{"formula": "ZnCoSnF6", "sg": "P312", "xc": "r2SCAN+U", "bulk modulus [GPa]": 77}
{"formula": "tetragonal Pt12ZnSn3", "sg": "P4/mmm", "xc": "r²SCAN", "states at the Fermi level [per eV per atom]": 0.47}
{"formula": "orthorhombic CoMoPoO6", "sg": "P21212", "xc": "r2SCAN+U+rVV10", "mean Bader basin volume (Co) [Å³]": 9.7, "mean Bader basin volume (Mo) [Å³]": 9.7, "mean Bader basin volume (Po) [Å³]": 16.4, "mean Bader basin volume (O) [Å³]": 13.4}
{"formula": "orthorhombic Y2ZrSe5", "sg": "Cmcm", "xc": "r2SCAN+rVV10", "volume [Å³/atom]": 30.3}